Computed values

At the HSE06 level, the K_i defect in cubic ordered Ga0.875Al0.125As (F-43m) (atomically ordered alloy) shows a minimum K–Ga interatomic distance in charge state +1 of 2.72 Å.